First-principles data

Cd₂Zn₃S₂Te₃ (112̄0) surface (No. 160), 4.2 Å film by HSE06 -> avg. NN distance r_NN 2.464 angstrom, slab thickness between the outermost nuclei 3.071 angstrom, minimum interatomic distance 2.264 angstrom